Calculated properties

With r2SCAN+rVV10, we obtain for HgIn4Te3 (space group P2/c) an elongation of the Wulff shape of 1.07, a flatness of the minimum-surface-energy crystal shape of 1.05, a largest {hkl} Wulff area fraction of 43 %, an average surface energy γ_avg of the Wulff particle of 0.38 J m-2, an E_f of a 5 nm nanoparticle of -0.200 eV per atom and a degree of sphericity of the equilibrium crystal habit of 0.89.

With DFT-r2SCAN, we obtain for YPt2Au3 (space group Imm2) an elongation of the Wulff shape of 1.01, a flatness of the minimum-surface-energy crystal shape of 1.1, an average surface energy γ_avg of the Wulff particle of 1.26 J m-2, an E_f of a 5 nm nanoparticle of -0.464 eV per atom and a degree of sphericity of the equilibrium crystal habit of 0.96.

Calculations on Mg3Pd4In2 (space group P-3m1) with r2SCAN+rVV10 yield an elongation of the Wulff shape of 1, a flatness of the minimum-surface-energy crystal shape of 1.13, a largest {hkl} Wulff area fraction of 32 %, an average surface energy γ_avg of the Wulff particle of 1.292 J m-2, an E_f of a 5 nm nanoparticle of -0.452 eV per atom and a degree of sphericity of the equilibrium crystal habit of 0.94.

With DFT-r2SCAN, we obtain for WNiP (space group P-62m) an elongation of the Wulff shape of 1.01, a flatness of the minimum-surface-energy crystal shape of 1, an average surface energy γ_avg of the Wulff particle of 1.78 J m-2, an E_f of a 5 nm nanoparticle of -0.181 eV per atom and a degree of sphericity of the equilibrium crystal habit of 0.94.

With DFT-r2SCAN, we obtain for NaCH2ON5·2H2O (space group C2/c) (remark: with most of the surface rearranged) an elongation of the Wulff shape of 1.59, a flatness of the minimum-surface-energy crystal shape of 1.03, a largest {hkl} Wulff area fraction of 45 %, an average surface energy γ_avg of the Wulff particle of 0.20 J m-2, an E_f of a 5 nm nanoparticle of -0.486 eV per atom and a degree of sphericity of the equilibrium crystal habit of 0.849.

Calculations on Sc2N (space group R-3m) with DFT-r2SCAN yield an elongation of the Wulff shape of 1, a flatness of the minimum-surface-energy crystal shape of 1.11, an average surface energy γ_avg of the Wulff particle of 1.36 J m-2 and an E_f of a 5 nm nanoparticle of -1.229 eV per atom.

With r2SCAN+rVV10, we obtain for chalcopyrite ZnSiSb2 (remark: with most of the surface rearranged) an elongation of the Wulff shape of 1.01, a flatness of the minimum-surface-energy crystal shape of 1, a largest {hkl} Wulff area fraction of 48 %, an average surface energy γ_avg of the Wulff particle of 0.734 J m-2, an E_f of a 5 nm nanoparticle of 0.155 eV per atom and a degree of sphericity of the equilibrium crystal habit of 0.95.

With DFT-r2SCAN, we obtain for HfNi2Si2 (space group I4/mmm) an elongation of the Wulff shape of 1, a flatness of the minimum-surface-energy crystal shape of 1.267, an average surface energy γ_avg of the Wulff particle of 1.93 J m-2, an E_f of a 5 nm nanoparticle of -0.565 eV per atom and a degree of sphericity of the equilibrium crystal habit of 0.92.

With DFT-r2SCAN, we obtain for In2HfF6 (space group P-3m1) an elongation of the Wulff shape of 1, a flatness of the minimum-surface-energy crystal shape of 2.167, a largest {hkl} Wulff area fraction of 53 %, an average surface energy γ_avg of the Wulff particle of 0.11 J m-2 and an E_f of a 5 nm nanoparticle of -3.052 eV per atom.

With DFT-r2SCAN, we obtain for Sc5S6 (space group C2/m) an elongation of the Wulff shape of 1, a flatness of the minimum-surface-energy crystal shape of 1, a largest {hkl} Wulff area fraction of 67 %, an average surface energy γ_avg of the Wulff particle of 0.616 J m-2, an E_f of a 5 nm nanoparticle of -2.104 eV per atom and a degree of sphericity of the equilibrium crystal habit of 0.81.

Calculations on Sc3SiS2 (space group Immm) with DFT-r2SCAN yield an elongation of the Wulff shape of 1.02, a flatness of the minimum-surface-energy crystal shape of 1, an average surface energy γ_avg of the Wulff particle of 0.75 J m-2, an E_f of a 5 nm nanoparticle of -1.573 eV per atom and a degree of sphericity of the equilibrium crystal habit of 0.81.

Calculations on La5Si3O13 (space group P6_3/m) with DFT-r2SCAN yield an elongation of the Wulff shape of 1.473, a flatness of the minimum-surface-energy crystal shape of 1, a largest {hkl} Wulff area fraction of 67 %, an average surface energy γ_avg of the Wulff particle of 0.61 J m-2, an E_f of a 5 nm nanoparticle of -3.425 eV per atom and a degree of sphericity of the equilibrium crystal habit of 0.90.